## MgCdZn4O6 (space group P2/m)
mBJ results
electron effective mass: 0.31 mₑ